Computed values

| compound | space group | functional | remark | bulk elastic modulus [GPa] |
|---|---|---|---|---|
| Zr$_5$TiSi$_4$ | P4/m | DFT-PBEsol | - | 144 |
| MgTiAuAg | F$\bar{4}$3m | EAM (force field) | - | 113 |
| RuRhInSn | F$\bar{4}$3m | PET-OMat-S (machine-learned potential) | - | 154 |
| SrMnRuP$_2$ | I$\bar{4}$m2 | PET-OMat-S (machine-learned potential) | not the ground state | 68 |
| BaRhCu$_2$ | R3m | DFT-PBEsol | - | 69 |
| BaAs | P$\bar{6}$m2 | PET-OMAD-S (machine-learned potential) | - | 32 |
| Na4Zr2Se3S3 | Cm | DFT-r2SCAN | - | 38 |
| Na$_2$InBi | Cmcm | SevenNet-0 (machine-learned potential) | - | 17 |